When orthorhombic antimony sulfide is calculated with r2SCAN+rVV10, the minimum antimony–sulfur bond distance d_min is 2.47 angstrom.
We ran r2SCAN on K₂AgSb₃O₉ (Pn-3) and found that its minimum antimony–oxygen bond distance d_min is 1.97 angstrom, its minimum silver–oxygen bond distance d_min is 2.55 angstrom and its minimum potassium–oxygen bond distance d_min is 2.68 angstrom.
We ran r2SCAN on YNi4In (F-43m) and found that its dNN(Ni–Ni) is 2.45 angstrom, its minimum nickel–indium bond distance d_min is 2.89 angstrom and its minimum yttrium–nickel bond distance d_min is 2.90 angstrom.
When ZrAl₈C₇ (R-3m) is calculated with r2SCAN, the minimum aluminum–carbon bond distance d_min is 1.91 angstrom and the minimum zirconium–carbon bond distance d_min is 2.37 angstrom.
When AgIn5Te8 (P-42m) is calculated with r2SCAN+rVV10, the minimum indium–tellurium bond distance d_min is 2.77 angstrom and the minimum silver–tellurium bond distance d_min is 2.78 angstrom.
When beta-V₄As₃ is calculated with r2SCAN, the minimum vanadium–arsenic bond distance d_min is 2.49 angstrom.
When tetragonal strontium nickel molybdate is calculated with r2SCAN+U, the minimum molybdenum–oxygen bond distance d_min is 1.91 angstrom, the minimum nickel–oxygen bond distance d_min is 2.05 angstrom and the minimum strontium–oxygen bond distance d_min is 2.60 angstrom.
When Sc₄GeS₃ (I4/mmm) is calculated with r2SCAN, the minimum scandium–germanium bond distance d_min is 2.63 angstrom and the minimum scandium–sulfur bond distance d_min is 2.64 angstrom.
We ran r2SCAN on LaCuZr2N4 (Cmcm) and found that its minimum copper–nitrogen bond distance d_min is 1.97 angstrom, its minimum zirconium–nitrogen bond distance d_min is 2.14 angstrom and its minimum lanthanum–nitrogen bond distance d_min is 2.43 angstrom.
We ran r2SCAN on Nb2CP (P63/mmc) and found that its minimum niobium–carbon bond distance d_min is 2.23 angstrom and its minimum niobium–phosphorus bond distance d_min is 2.58 angstrom.
We ran r2SCAN on ordered CuInSe₀.₅S₁.₅ (C2) and found that its minimum copper–sulfur bond distance d_min is 2.30 angstrom, its minimum copper–selenium bond distance d_min is 2.46 angstrom and its minimum indium–sulfur bond distance d_min is 2.49 angstrom.
When Ca₂ZnGe₂O₇ (P-42₁m) is calculated with r2SCAN, the minimum germanium–oxygen bond distance d_min is 1.72 angstrom, the minimum zinc–oxygen bond distance d_min is 1.93 angstrom and the minimum calcium–oxygen bond distance d_min is 2.40 angstrom.
When Cu₃SbSe₃ (Pnma) is calculated with r2SCAN, the minimum copper–selenium bond distance d_min is 2.39 angstrom and the minimum antimony–selenium bond distance d_min is 2.61 angstrom.
When PrMnO₃ (Pnma) is calculated with r2SCAN, the minimum manganese–oxygen bond distance d_min is 1.98 angstrom and the minimum praseodymium–oxygen bond distance d_min is 2.40 angstrom.
We ran r2SCAN+rVV10 on Cu₂PtF₆ (C2/c) and found that its minimum copper–fluorine bond distance d_min is 1.86 angstrom and its minimum platinum–fluorine bond distance d_min is 1.96 angstrom.
We ran r2SCAN on GdAG (Gd₃Al₅O₁₂) (Ia-3d) and found that its minimum aluminum–oxygen bond distance d_min is 1.77 angstrom and its minimum gadolinium–oxygen bond distance d_min is 2.34 angstrom.
When PrCo2P2 (I4/mmm) is calculated with r2SCAN, the minimum cobalt–phosphorus bond distance d_min is 2.21 angstrom and the minimum praseodymium–phosphorus bond distance d_min is 3.11 angstrom.
When AcScF6 (R-3) is calculated with r2SCAN, the minimum scandium–fluorine bond distance d_min is 2.02 angstrom and the minimum actinium–fluorine bond distance d_min is 2.42 angstrom.
We ran r2SCAN on IrSiSe (P2₁/c) and found that its minimum iridium–silicon bond distance d_min is 2.33 angstrom and its minimum silicon–selenium bond distance d_min is 2.44 angstrom.
We ran r2SCAN on ordered ZnSe₀.₈S₀.₂ (R3m) and found that its minimum zinc–sulfur bond distance d_min is 2.33 angstrom and its minimum zinc–selenium bond distance d_min is 2.44 angstrom.
We ran r2SCAN+U on BaNi2V2O8 (R-3) and found that its minimum vanadium–oxygen bond distance d_min is 1.66 angstrom, its minimum nickel–oxygen bond distance d_min is 2.06 angstrom and its minimum barium–oxygen bond distance d_min is 2.93 angstrom.
We ran r2SCAN on Ga₄SnO₈ (C2/m) and found that its minimum gallium–oxygen bond distance d_min is 1.83 angstrom and its minimum tin–oxygen bond distance d_min is 2.03 angstrom.
When Ba2TiO4 (P21/c) is calculated with r2SCAN, the minimum titanium–oxygen bond distance d_min is 1.79 angstrom and the minimum barium–oxygen bond distance d_min is 2.55 angstrom.
When GdInI₆ (C2) is calculated with r2SCAN+rVV10, the minimum indium–iodine bond distance d_min is 2.93 angstrom and the minimum gadolinium–iodine bond distance d_min is 3.05 angstrom.
When TaMoS₄ (Cm) is calculated with r2SCAN+rVV10, the minimum molybdenum–sulfur bond distance d_min is 2.42 angstrom and the minimum tantalum–sulfur bond distance d_min is 2.44 angstrom.
We ran r2SCAN+rVV10 on Ag₃SbTe₄ (C2/m) and found that its minimum silver–tellurium bond distance d_min is 2.79 angstrom and its minimum antimony–tellurium bond distance d_min is 3.01 angstrom.
When Ta₂Ru (I4/mmm) is calculated with r2SCAN, the minimum tantalum–ruthenium bond distance d_min is 2.75 angstrom.
We ran r2SCAN+rVV10 on Cu2TiS3 (P21/m) and found that its minimum titanium–sulfur bond distance d_min is 2.25 angstrom and its minimum copper–sulfur bond distance d_min is 2.28 angstrom.
We ran r2SCAN on luberoite (Pt₅Se₄) and found that its minimum platinum–selenium bond distance d_min is 2.44 angstrom.
We ran r2SCAN on tetragonal PTO and found that its minimum titanium–oxygen bond distance d_min is 1.74 angstrom and its minimum lead–oxygen bond distance d_min is 2.48 angstrom.
When YPt₃P (P4mm) is calculated with r2SCAN, the minimum platinum–phosphorus bond distance d_min is 2.23 angstrom and the minimum yttrium–platinum bond distance d_min is 2.95 angstrom.
We ran r2SCAN+U on Sr₃NiInO₆ (C2/c) and found that its minimum nickel–oxygen bond distance d_min is 1.92 angstrom, its minimum indium–oxygen bond distance d_min is 2.15 angstrom and its minimum strontium–oxygen bond distance d_min is 2.48 angstrom.